Simulation summary

DFT-r2SCAN run on CaF3Li (space group Pm-3m, no. 221) finished: atomic volume = 10.1 Å³ per atom
DFT-PBE run on CoNi4Pd5 (space group P-6m2, no. 187) (remark: doubtful: the run may have ended in a false, metastable or unconverged electronic or spin state) finished: DOS near E_F (about ±0.2 eV) = 2.631 states/eV per atom, spin polarisation in the vicinity of the Fermi level = -20.92 %, maximum atom-resolved spin moment = 0.858 Bohr magnetons
rev-vdW-DF2 run on Hf2SSe3 (space group P3m1, no. 156), under biaxial strain of -2% in the (0001) plane finished: atomic volume = 23.7 Å³ per atom
PET-MAD-S 1.6+D3(BJ) (machine-learned potential) run on W2S3Te (space group P-6m2), P3m1 order with 15% unlike pairs finished: Voigt–Reuss–Hill shear modulus = 44.66 GPa, Young's modulus (Voigt–Reuss–Hill average) = 109.7 GPa, Γ-point frequency of the computational cell's topmost phonon branch = 427.0 cm⁻¹, total energy minus that of the P3m1 configuration in which 20% of pairs are unlike = -1.260 meV per atom, ν_VRH = 0.228
DFT-PBE run on S8Sn2TiZr, nanosheet, +2% in-plane biaxial strain finished: ionization energy = 6.61 eV
Stillinger-Weber (force field) run on S3Se2Zn5 (space group R3m, no. 160) finished: atomic volume = 21.0 Å³ per atom
DFT (LDA) run on AlPbTe (space group R-3m) (remark: without LO-TO splitting) finished: highest Γ-point phonon frequency = 344 cm⁻¹
DFT-PBEsol run on Ru3Si2Y (space group P6/mmm, no. 191) finished: DOS near E_F (about ±0.2 eV) = 0.935 states/eV per atom
DFT-PBE run on NiAs-type CrTe (space group P63/mmc) finished: magnetic moment = 1.93 μB/atom [experiment: saturation moment per atom = 1.2 μB (hexagonal pyrrhotite structure, 0 K)]
DFT (LDA) run on NiPt2 (space group Fm-3m) (remark: doubtful) finished: magnetic moment = 0.42 μB/atom
DFT-PBEsol run on MgZr2As3Cl (space group P4/mmm) finished: bulk modulus K = 86 GPa
PET-MAD-S 1.6+D3(BJ) (machine-learned potential) run on Cd4S3Te (space group P-43m, no. 215), under uniaxial strain of +2.4% in the [111] direction finished: elastic strain energy = 2.842 meV per atom, σ_uniaxial (tensile > 0) = 1.397 GPa
DFT-r2SCAN run on Ge3Pt4Si (space group Pm, no. 6) finished: DOS near E_F (about ±0.2 eV) = 0.225 states/eV per atom
HSE06@PBE run on Li2NbO6Ta (space group R3, no. 146), under biaxial strain of +3% in the (0001) plane, other dimensions fixed finished: calculated E_g (direct) = 5.942 eV
HSE06+D3(BJ) run on SbScSe2Te, nanosheet (remark: doubtful) finished: ionization energy = 4.92 eV
DFT-PBE run on HfNb3Si4 (space group Pm, no. 6), under uniaxial strain of -1.2% in the [100] direction finished: DOS near E_F (about ±0.2 eV) = 0.534 states/eV per atom, elastic strain energy = 2.095 meV per atom, σ_uniaxial (tensile > 0) = -3.474 GPa